Calculated properties

- an O vacancy near the interface of amorphous SiO2 on amorphous InGaZnO4 (model 2), 5.2 Å into the amorphous InGaZnO4 from interface 1, at a site bonded to 1 Ga + 1 In + 2 Zn: TASK (remark: one site in one model; shallow levels aren't counted; a nearby site is lower; a lower state of another sort isn't counted; a lower structure may be missing) energetically favored charge state with the Fermi level at the top of the valence band of amorphous InGaZnO4 2 e, charge state of lowest formation energy at the conduction band minimum of amorphous InGaZnO4 0.00 e